Calculated properties

CoRu3Sc4(100) surface in I4/mmm, no. 139 (6.7 Å slab) was studied in r²SCAN, where its electronic density of states near the Fermi level (within about 0.2 eV) equals 0.720 states/eV per atom, its spin polarization near the Fermi level equals -9.08 % and its largest local magnetic moment (spin contribution) equals 1.585 Bohr magnetons. Al7Ag in R-3m, no. 166 was studied in r²SCAN+D3(BJ)-ATM, where its electronic density of states near the Fermi level (within about 0.2 eV) equals 0.342 states/eV per atom. Within GGA-PBEsol, Ni2RhSc4(0001) surface in R-3m, no. 166 (21.6 Å slab) is found to have an electronic density of states near the Fermi level (within about 0.2 eV) of 0.603 states/eV per atom. The (100) surface of ScZrS in P4/nmm (5.4 Å film) was studied in GGA-PBEsol, where its electronic density of states near the Fermi level (within about 0.2 eV) equals 0.877 states/eV per atom. The (010) surface of Ti4Fe2As3 in Amm2 (22.1 Å film) was studied in r²SCAN (remark: doubtful), where its electronic density of states near the Fermi level (within about 0.2 eV) equals 0.547 states/eV per atom, its spin polarization near the Fermi level equals -30.19 % and its largest local magnetic moment (spin contribution) equals 3.021 Bohr magnetons. Hf3MnIr2 in P4/mmm was studied in r²SCAN+rVV10, where its electronic density of states near the Fermi level (within about 0.2 eV) equals 0.382 states/eV per atom. Cu3Au in Pmmm, no. 47 was studied in MS0, where its electronic density of states near the Fermi level (within about 0.2 eV) equals 0.297 states/eV per atom and its average Fermi velocity equals 9.353 10⁵ m/s. FeLa2Ge4(110) surface in Amm2, no. 38 (7.6 Å slab) was studied in HSE, where its electronic density of states near the Fermi level (within about 0.2 eV) equals 0.250 states/eV per atom, its spin polarization near the Fermi level equals -10.06 % and its largest local magnetic moment (spin contribution) equals 2.809 Bohr magnetons. Within HSE, CuPdSr2As2(11-20) surface in P-6m2, no. 187 (8.4 Å slab) is found to have an electronic density of states near the Fermi level (within about 0.2 eV) of 0.251 states/eV per atom. A nanosheet of SnGaTe in R-3m, no. 166 (2-layer stack) was studied in LDA, where its electronic density of states near the Fermi level (within about 0.2 eV) equals 0.121 states/eV per atom. Within HSE12, MoCoP2(11-20) surface in P63/mmc, no. 194 (8.2 Å slab) is found to have an electronic density of states near the Fermi level (within about 0.2 eV) of 0.327 states/eV per atom. Within r²SCAN, Fe4Mn3 in C2/m, no. 12 is found to have an electronic density of states near the Fermi level (within about 0.2 eV) of 0.950 states/eV per atom, a spin polarization near the Fermi level of 58.26 % and a largest local magnetic moment (spin contribution) of 2.332 Bohr magnetons. Ni3Co4Ir(11-20) surface in P3m1, no. 156 (6.3 Å slab) was studied in r²SCAN, where its electronic density of states near the Fermi level (within about 0.2 eV) equals 0.980 states/eV per atom, its spin polarization near the Fermi level equals -52.34 % and its largest local magnetic moment (spin contribution) equals 2.146 Bohr magnetons. A thin film exposing the (311) face of Al2Au (~13 Å thick, outermost Al replaced by In) was studied in HISS+SOC, where its electronic density of states near the Fermi level (within about 0.2 eV) equals 0.376 states/eV per atom. Within r²SCAN, AlCuPd2(100) surface in I4/mmm, no. 139 (8.0 Å slab) (remark: doubtful) is found to have an electronic density of states near the Fermi level (within about 0.2 eV) of 0.369 states/eV per atom. Within LDA, Al3Ni2Ru3Ti2(110) surface in C2/m, no. 12 (8.0 Å slab) is found to have an electronic density of states near the Fermi level (within about 0.2 eV) of 0.546 states/eV per atom.